The (0001) surface of V₂CP MAX phase (top layer half a plane of P, then V) was studied in r2SCAN, where its outward shift δz of outer P atoms with respect to mid-slab equals 0.01 Å.